Simulation summary

Q: What does ωB97M-V/SMD//B3LYP-D4 with no outer waters give for the [Ce(C2H4NO2)2(H2O)5]⁺ cation in water (tricapped trigonal prismatic, doublet, ligand bound by 2 amine N and 2 carboxyl O; ligand, in any protonation state: glycinate)?
A: The HOMO energy is -8.590 eV, the LUMO energy (may be a diffuse state) is 0.377 eV, the continuum solvation energy is -503.7 kJ/mol and the dipole moment (about the center of mass) is 13.68 D.

Q: What does LAK ΔSCF on r2SCAN geometries give for an O atom (neighbours Ga at 1.83 Å (which has 4 O), Ga at 1.92 Å (6 O), Ga at 1.97 Å (5 O); 2.5 Å from the defect) at interstitial H (charge -1; as H on metal; nearest metals Ga at 1.6 Å, Ga at 2.0 Å, Ga at 2.7 Å, Ga at 2.8 Å and Ga at 3.2 Å) in Ga2O3 in the amorphous phase (remark: not checked against measurements; a learned potential made the glass; usually not the lowest form at this charge; without the cell's charged background, about 0.2 eV higher per unit of positive charge)?
A: The core-level O 1s binding-energy shift (relative to its element's mean in the defect-free film) is -0.13 eV.

Task: estimate the scalar-relativistic MP2 result for an isolated pair of neutral Li and Sb atoms (lowest electronic state found, relative to the separate atoms) (remark: not checked against measurements).
Answer: interaction energy (1.4 Å apart) 8.232 eV, interaction energy (1.5 Å apart) 5.997 eV, interaction energy (1.6 Å apart) 4.222 eV, interaction energy (1.8 Å apart) 1.605 eV, interaction energy (2 Å apart) 0.087 eV and interaction energy (2.2 Å apart) -0.822 eV

Q: What does PBEsol ΔSCF on r2SCAN+rVV10 geometries give for a Hf atom (bonded to 3 N and 5 C, and to 2 O of the surface) of intact adsorbed HfCp(NMe2)3 on bare monoclinic HfO2(-111) (coverage 0.76 per nm²) (remark: not checked against measurements; less sure for a transition metal in a compound)?
A: The core-level Hf 4f7/2 binding-energy shift (relative to Hf bonded to 3 N and 5 C in gaseous HfCp(NMe2)3) is 0.68 eV.

Q: What does HSE06 on r2SCAN+rVV10 geometries give for polar o-HfO2 with 6.25% of the cations replaced by Cd and 3.12% of the O sites left vacant as compensation (stress-free, one quasi-random Hf30Cd2O62 cell, uniform polarization reversal with the polar and spacer layers swapping roles) (remark: not checked against measurements)?
A: The switching barrier is 67.4 meV per formula unit.

Q: What does ωB97M-V//ωB97X-D3(BJ) give for gaseous RuBr2(CO)4 (name: dibromotetracarbonylruthenium) (remark: not checked against measurements)?
A: The vertical ionization energy is 9.19 eV, the adiabatic ionization energy is 8.62 eV, the vertical electron affinity is 0.78 eV, the adiabatic electron affinity (the anion is in loosely held pieces) is 1.69 eV and the anion vertical detachment energy (the anion is in loosely held pieces) is 3.22 eV.

Task: estimate the r2SCAN-D4//ωB97X-D3(BJ) result for the gas-phase dissociative electron attachment e⁻ + SiH2(C2H4) → SiH(C2H4)⁻ + H (remark: not checked against measurements).
Answer: thermochemical threshold energy at 0 K 2.19 eV

Q: What does RPBE on r2SCAN+rVV10 geometries give for a shorted capacitor of wurtzite Al0.67Sc0.33N (0001) between Pt(111) electrodes (8 cation planes thick, ordered alloy with zigzag chains of the rarer cation, fcc Pt strained to fit the film, abrupt single-domain model, with Si in place of all the outermost cations at its top interface, polarized away from the top interface) (remark: not checked against measurements)?
A: The out-of-plane electric field in the film (negative if it opposes the polarization) is 1.9 MV/cm.

Q: What does rev-vdW-DF2 give for CH2CHC on the Si-terminated (111) surface of NiSi2?
A: The net Bader charge on the adsorbate is -1.51 e, the work function change on adsorption (one adsorbate per 1.15 nm²) is -0.24 eV and the highest harmonic wavenumber of the adsorbate is 3003 cm-1.

Task: estimate the HSE06 on r2SCAN geometries result for a Ga atom (bonded to 4 O at 1.81 to 1.95 Å) in amorphous InGaZnO4 cooled from the melt at 3 K/ps (defect-free, quenched sample 3) (remark: such values missed their lab check; a learned potential made the glass).
Answer: quadrupole coupling C_Q of ⁷¹Ga 17.8 MHz

Q: What does RPBE on rescaled rev-vdW-DF2 geometries give for the Si_Al defect 4.2 Å beneath the Al/Ni-terminated (110) surface of NiAl (remark: the same calculation in rev-vdW-DF2 missed its lab check on pure metals)?
A: The substitution energy (Si taken from solid Si, Al returned to solid Al) is 0.39 eV.

Q: What does r2SCAN+rVV10 give for the reaction N-H* + SiMe3(NHSiMe3) → N-SiMe3* + SiMe3(NH2) (SiMe3(NHSiMe3) = hexamethyldisilazane) on a-Si3N4 with an areal density of 4.3 per nm² for NH2 and 4.3 per nm² for NH (1.16 nm² cell) (remark: not checked against measurements; its edge-sharing tetrahedra may be unusually reactive; one patch of a glass that a learned potential made; the slab has a lower form)?
A: The reaction energy (from the separated reactants to the adsorbed products) is -1.00 eV, the reaction energy (from the separated reactants to the separated products) is -0.20 eV and the desorption energy of the gaseous product is 0.80 eV.

Q: What does a collision-limit estimate on PBE0-D3(BJ) with Lindemann falloff give for the gas-phase reaction MoOBr → MoBr + O (remark: not checked against measurements)?
A: The log10 of an upper bound on the rate constant in s⁻¹ (300 °C, in 100 Pa of N2) is -41.9.

Q: What does r2SCAN with half a core hole give for an O atom (of a hydroxyl; neighbours Ga at 2.01 Å (which has 4 O), Zn at 2.07 Å (4 O), In at 2.27 Å (5 O); H at 1.013 Å; 1.01 Å from the defect) at interstitial H (charge +1; as a hydroxyl; nearest metals Ga at 2.4 Å, In at 2.6 Å, In at 2.6 Å, Zn at 2.7 Å and Zn at 2.9 Å) in amorphous mixed oxide of indium, gallium and zinc in the atomic proportions 1:3:6 (1 eV broadening, energy scale calibrated to ZnO's measured peak) (remark: such values missed their lab check; a learned potential made the glass)?
A: The onset of the O K-edge absorption (where the cross-section reaches 0.25 Mb) is 533.32 eV, the centroid of the O K-edge absorption (over 528 to 548 eV) is 540.30 eV, the peak energy of the O K-edge absorption (1st of 2 peaks) is 537.2 eV and the peak energy of the O K-edge absorption (2nd of 2 peaks) is 540.7 eV.

Task: estimate the r2SCAN+rVV10 result for Sr single atom on defective free-standing 1H-MoS2 monolayer with one missing Mo atom (at the transition state for passing through).
Answer: distance from the sheet's mid-plane 1.92 Å, Bader charge of Sr 1.50 e, Hirshfeld moment of Sr 0.00 μB, net spin moment 0 μB, shortest Sr-S distance 2.61 Å and deformation energy of the sheet 2.38 eV

Q: What does HSE06-D3(BJ)//r2SCAN+rVV10 with a CCSD(T) cluster correction give for the etch step H2O2(g) → OH (on the site's neighbour Si) + OH (on the site's own Si), with the surface's Si-Si parted (the first reaction of H2O2 near the Si-O back bond of (*O)2(*SiH)SiH; O inserted in two of its back bonds) on H/Si(100)-(2×1) with H-Si-Si-H dimers (1.18 nm² cell) (remark: not checked against measurements)?
A: The adsorption energy before reaction (negative if bound) is -0.26 eV and the reaction energy (from the separated reactants to the product) is -6.13 eV.

Task: estimate the DFT-LDA result for anatase TiO2 with 1 Sc for Ti and 1 Cl for O in 8 formula units (lowest arrangement found, stress-free, space group Cm, the ideal anatase cell's axes a ≤ b) (remark: not checked against measurements; functionals give different space groups).
Answer: lattice constant a 3.774 Å, lattice constant b 3.853 Å, lattice constant c 9.575 Å, volume per formula unit 34.81 Å³ and largest deviation of a cell angle from 90° 0.8 degrees

Task: estimate the r2SCAN+rVV10 result for rutile TiO2 with 2 Y for Ti and 2 F for O in 8 formula units (lowest arrangement found, stress-free, space group P1) (remark: not checked against measurements; the rutile cell is partly reconstructed).
Answer: share of O in the valence band edge 0.95, share of Ti in the conduction band edge 0.94 and share of O in the conduction band edge 0.05

Q: What does binary-encounter-Bethe (BEB) theory on Hartree-Fock orbitals with an ωB97M-V threshold give for gaseous MoCpBr (name: bromo(cyclopentadienyl)molybdenum) (remark: not checked against measurements; Hartree-Fock's electronic state may differ from DFT's)?
A: The electron-impact ionization rate coefficient (Maxwellian electrons, kT = 2 eV) is 1.1e-15 m³/s, the electron-impact ionization rate coefficient (Maxwellian electrons, kT = 3 eV) is 6.5e-15 m³/s, the electron-impact ionization rate coefficient (Maxwellian electrons, kT = 5 eV) is 3.5e-14 m³/s and the electron-impact ionization rate coefficient (Maxwellian electrons, kT = 10 eV) is 1.6e-13 m³/s.

Q: What does RPBE//rev-vdW-DF2 give for an adlayer of CH3 on Al-terminated Al3Ti(110) (1.4 nm² cell) (remark: not checked against measurements; the surface itself rearranges; at best metastable in rev-vdW-DF2; may be far too high, as forms that rebuild the surface were set aside)?
A: The mean adsorption energy per adsorbate (negative if bound) (11.4 per nm²) is -0.98 eV, the mean adsorption energy per adsorbate (negative if bound) (12.9 per nm²) is -0.82 eV and the mean adsorption energy per adsorbate (negative if bound) (13.6 per nm²) is -0.76 eV.

Q: What does ωB97X-D3(BJ) give for gaseous FeCl3 (name: iron trichloride)?
A: The zero-point energy is 0.103 eV.

Task: estimate the transition-state theory on r2SCAN+rVV10 result for the reaction Si-O + HF → Si-F + H-O of one molecule with one Si-O bond in phosphosilicate glass with one P to eight Si (modelled as Si32P4O74) (at one 1.62 Å bond picked as typical, with the attacked Si bonded to 4 O, and the leaving O to 2 Si at an angle of 148° to the bond) (remark: not checked against measurements; the glass is a bond-switching model; may be several orders of magnitude too high; no tunnelling or back reaction).
Answer: log10 of the rate constant in s⁻¹ (once the molecule is beside the bond, 25 °C) -10.4 and log10 of the rate per bond in s⁻¹ (in equilibrium with the gas at 1 bar, 25 °C) -12.6

Task: estimate the r2SCAN-D4//ωB97X-D3(BJ) result for the IrF2Cl⁻ + Cl dissociation channel of electron attachment to an isolated IrF2Cl2 molecule (remark: not checked against measurements; a ground state's spin is unsure).
Answer: thermochemical threshold energy at 0 K 0.20 eV

Q: What does r2SCAN+rVV10//rev-vdW-DF2 give for the reaction Ir(MeCp)(cod)(g) + 75/2 O3(g) → Ir(s) + 14 CO2(g) + 75/2 O2(g) + 19/2 H2O(g) (cod: 1,5-cyclooctadiene) (remark: this method missed its lab check, putting depositions too far uphill)?
A: The electronic reaction energy is -144.88 eV, the reaction free energy with each gas at 1 bar (200 °C) is -160.08 eV, the reaction free energy with each gas at 1 bar (300 °C) is -163.38 eV and the reaction free energy with each gas at 1 bar (400 °C) is -166.60 eV.

Q: What does unimolecular rate theory on CCSD(T)//PBE0-D3(BJ) give for gaseous SiHCl3 (10 Pa in 100 Pa of N2) (remark: the same calculation in ωB97M-V missed its lab check on main-group rates)?
A: The log10 of the total one-step unimolecular decomposition rate in s⁻¹ (100 °C) is -27.1, the log10 of the total one-step unimolecular decomposition rate in s⁻¹ (200 °C) is -18.4, the log10 of the total one-step unimolecular decomposition rate in s⁻¹ (300 °C) is -12.8, the log10 of the total one-step unimolecular decomposition rate in s⁻¹ (400 °C) is -8.9 and the temperature at which the total one-step unimolecular decomposition rate reaches 0.01 s⁻¹ is 725 °C.

Q: What does DFT (r2SCAN) give for Sc on Al's site in α-Al2O3 (space group R-3c) (neutral)?
A: The distance from Sc to O (the 3 nearest O) is 1.98 Å, the stretching force constant between Sc and O (the 3 nearest O) is 11.4 eV/Å², the distance from Sc to O (the 4th to 6th nearest O) is 2.13 Å and the stretching force constant between Sc and O (the 4th to 6th nearest O) is 4.0 eV/Å².

Task: estimate the ωB97M-V//r2SCAN+rVV10 result for the reaction O-[C4H12NSi]* + Hf(NMe2)4 → O-Hf(NMe2)3* + [C4H12NSi]NMe2 (Hf(NMe2)4 = tetrakis(dimethylamido)hafnium) at a full inhibitor layer of bis(dimethylamino)dimethylsilane (bound by SiMe2(NMe2)2 + H* → SiC4H12N* + C2H7N; 0.7 per nm²) on methylated amorphous SiO2 (a model of SiOCH), with 2.8 Si-CH3 and 1.4 OH per nm² (1.45 nm² cell) (remark: not checked against measurements; one patch of a glass that a learned potential made; the slab may have a lower form).
Answer: transition-state energy (relative to the separated reactants) 1.05 eV, activation barrier (from the adsorbed state) 1.98 eV, reaction energy (from the separated reactants to the adsorbed products) -0.97 eV and reaction energy (from the separated reactants to the separated products) -0.50 eV

Q: What does ωB97X-D3(BJ) give for the transition state of the gas-phase protolysis TiF4 + N2H4 → Ti(NH2NH)F3 + HF (singlet path)?
A: The Ti-F distance (breaking bond) is 2.30 Å, the Ti-F Mayer bond order (breaking bond) is 0.32, the H-N distance (breaking bond) is 1.44 Å, the H-N Mayer bond order (breaking bond) is 0.25, the Ti-N distance (forming bond) is 2.02 Å and the Ti-N Mayer bond order (forming bond) is 1.11.

Q: What does HSE06 on r2SCAN geometries give for Si3Ge (space group P-4m2) in which As replaces 2.08% of the Si atoms (7.5×10²⁰ cm⁻³) (ordered alloy, periodic array of neutral dopants, site beside 2 Si and 2 Ge, at the undoped r2SCAN lattice, site symmetry mm2, no spin-orbit coupling) (remark: not checked against measurements; another form is close in energy, and other methods may prefer it)?
A: The shift of the valence band edge on doping (aligned at the host's cores) is -0.050 eV, the spectral weight kept by the valence band edge is 99 %, the share of the valence band edge on As is 1.6 %, the shift of the conduction band edge on doping (aligned at the host's cores) is -0.065 eV, the spectral weight kept by the conduction band edge is 99 % and the share of the conduction band edge on As is 1.9 %.

Q: What does RPBE//r2SCAN+rVV10 give for the removal of one surface atom as TiCl3(g) on TiN(111), with a full layer of O in the places of the next N, after adsorbing 19.4 Cl per nm² (0.93 nm² cell) (remark: not checked against measurements; a rebuilt layer, which a real surface needn't reach; an upper bound)?
A: The removal energy (at the easiest site found, with any ligands taken from the surface) is 1.64 eV.

Task: estimate the LDA on r2SCAN+rVV10 geometries result for a substrate-free Hf0.5Zr0.5O2 film 8 cation layers thick, cut parallel to the (001) plane of the tetragonal P42/nmc crystal (indexed on a 3.6 × 3.6 × 5.2 Å cell, Hf and Zr in alternate planes, bare) (remark: not checked against measurements).
Answer: surface energy (mean of both faces) 1.7 J/m², energy relative to the bulk monoclinic (P21/c) phase 426.4 meV per cation, energy of the crystal that it was cut from relative to the bulk monoclinic (P21/c) phase 84.5 meV per cation and magnitude of the difference between its faces' vacuum levels 0.00 eV

Q: What does RPBE//rev-vdW-DF2 give for dissociation of adsorbed Rh(cyclo[CCH2CH2CHCHCH2CH2CH]) into Rh* and cyclo[CCH2CH2CHCHCH2CH2CH]* on Rh(211) (remark: DFT didn't follow the whole path; the saddle is mainly another motion than the bond's breaking)?
A: The activation barrier from the adsorbed reactant is 1.93 eV.